DFT results

crystal & symmetry & case & functional & remark & result \\
\hline
Ca2Ni2Zn & Immm & (100) surface, 8.2 Å film & GGA-PBEsol & - & vacuum work function 3.15 eV \\
Ag3 Mg2 Pd1 Zn2 & Fmmm, no. 69 & - & LDA (VWN) & doubtful: it includes the strain energy of another functional's geometry & E_mix (ref. MgAg2Zn and MgPd2Zn, both P4/mmm) 13.64 meV/atom \\
ordered Hf0.125Zr0.875N & C2/m, no. 12 & Se on the N site (site 4 of 4), 1/24 substitution & MGGAC & - & density of states within about 0.4 eV of the Fermi energy 0.332 states/eV per atom \\
I2 Rb1 Tl1 & R3m, no. 160 & - & r²SCAN & - & calculated energy band gap 3.33 eV \\
Ge2 N8 Si1 Zr3 & Imm2, no. 44 & neutral N-site vacancy (next to 1 Ge and 3 Zr), 28-atom host supercell & HSE06 & doubtful & net spin magnetisation per cell 0.498 μ_B; largest atomic spin magnetic moment 0.104 μ_B \\
Pb3 Se2 Sn2 Te3 & R3m, no. 160 & (11-20) slab, 6.6-Å-thick slab & GGA-PBEsol & - & specific surface energy 0.46 J m-2 \\
CuAlSe2 (copper aluminum diselenide) & P4_2/m, no. 84 & (101) slab, 16.7-Å-thick slab & PBEsol+D3(BJ) & - & E_vac − E_VBM 5.74 eV \\
Mo3Co3Al2 & R32 & (10-10) surface, 6.0 Å film & optB88-vdW & doubtful: it includes the strain energy of another functional's geometry & specific surface energy 2.41 J m-2 \\